In7AlP8 in F-43m; PET-MAD-S 1.6+D3(BJ) (machine-learned potential); lowest optical phonon at the zone centre (negative if imaginary) 51.85 cm⁻¹; mean lattice thermal conductivity at 300 K 31.62 W/(m K); mean lattice thermal conductivity at 300 K with a single isotope of each element 31.82 W/(m K)